{"compound": "Sc2InAl3Mg3O12", "space_group": "Cm", "system": "+1.5% biaxial strain in the (001) plane, other dimensions held", "method": "r²SCAN", "average nearest-neighbor distance ⟨dNN⟩ [angstrom]": 1.944, "minimum first-shell distance around O [angstrom]": 1.847, "maximum distance from O to its first-shell neighbors [angstrom]": 2.207}
{"compound": "InPO3", "space_group": "#160", "system": "uniaxial strain ∥ [11-20]: +1.5%, transverse dimensions constant", "method": "rev-vdW-DF2", "average nearest-neighbor distance ⟨dNN⟩ [angstrom]": 1.684, "minimum first-shell distance around P [angstrom]": 1.541, "maximum distance from P to its first-shell neighbors [angstrom]": 1.544}